Calculated properties

compound & space group & case & functional & remark & result \\
\hline
Ca2CdO2I2 & C2/m & - & r²SCANh & - & calculated lowest direct band-gap energy E_dir 4.185 eV; median optical transition energy 7.577 eV \\
SrMg6Zn4 & P-6m2 & - & vdW-DF-C09 & - & average DOS within approximately ±0.4 eV of the Fermi level 0.373 states/eV per atom \\
Ag3Ni5 & No. 69 & under uniaxial strain of -3.6% in the [100] direction & r2SCAN & - & calculated VBM–CBM gap 0.0 eV \\
Mo2VS4Te2 & No. 156 & - & HSE06+D3(BJ) & - & net magnetic moment μ 0.1 μB per atom \\
CAuClSe & No. 63 & -1.5% equibiaxial strain in (010) & r²SCAN+D3(BJ) & doubtful & effective mass of electrons 0.95 m₀ \\
C8H6BrN3O2 & No. 2 & at 1 gigapascals & r²SCAN0 & - & calculated lowest direct band-gap energy E_dir 4.834 eV \\
CsK2AsO4 & I-42m & -0.5% uniaxial strain along [110] & HSE06 & - & calculated lowest direct band-gap energy E_dir 5.214 eV; harmonic mean of the directional hole effective masses 3.799 m₀; energy relative to the unstrained structure 0.023 meV per atom; stress along the uniaxial loading direction (positive for tension) -0.074 GPa \\
Hf3O5 & No. 15 & in the unit cell of Ti3O5 & r2SCAN & - & calculated VBM–CBM gap 0.0 eV \\
Al5NbTi6 & No. 10 & - & r2SCAN & - & mean atomic volume 16 Å3/atom \\
Mg3P2O8 & No. 64 & -2% equibiaxial strain in (001) & HSE06 & - & calculated VBM–CBM gap 7.3 eV \\
Zr2LaNaO6 & No. 146 & under uniaxial strain of -1.5% in the [1-100] direction & HSE06+BSE & doubtful & binding energy E_bind of the lowest momentum-direct exciton 0.646 eV; E_opt (first bright exciton) 5.039 eV; refractive index at 589 nm including excitonic effects 2.175 \\
W8Ta2Ti & No. 12 & - & vdW-DF-cx & - & calculated VBM–CBM gap 0.0 eV \\
Cu2NiCo2 & No. 12 & under uniaxial strain of -1% in the [010] direction & PET-OMat-S (machine-learned potential) & - & mean atomic volume 11 Å3/atom \\
GeIn4STe6 & P-3m1 & - & rev-vdW-DF2 & - & formation energy -0.2 eV/atom \\
Rh2Pd3Pt3 & C222 & - & PBEsol & - & average DOS within approximately ±0.2 eV of the Fermi level 1.889 states/eV per atom; Hill-averaged shear modulus G_H 85.00 GPa; polycrystalline Young's modulus (Hill) 229.8 GPa; Poisson's ratio (Voigt–Reuss–Hill average) 0.352; longitudinal sound speed in the polycrystalline material 4.830 km s⁻¹; S-wave velocity of the polycrystalline material 2.307 km s⁻¹ \\
Li2SrSiTe4 & No. 23 & - & WC & - & harmonic mean of the directional hole effective masses 0.416 m₀ \\